B3LYP-D4/C-PCM with 12 explicit outer waters run on [SbCl2(OH)2]- in aqueous media, seesaw, singlet finished: mean bond length from Sb to Cl = 2.713 Å, mean bond length from Sb to hydroxide = 2.011 Å, number of hydrogen bonds donated to the outer waters = 2, number of hydrogen bonds accepted from the outer waters = 6
B3LYP-D4/C-PCM with 12 explicit outer waters run on [SbOCl(OH)4]2− in water, octahedral, singlet finished: mean bond length from Sb to Cl = 2.561 Å, mean bond length from Sb to oxo = 1.933 Å, mean bond length from Sb to hydroxide = 2.030 Å, number of hydrogen bonds donated to the outer waters = 4, number of hydrogen bonds accepted from the outer waters = 9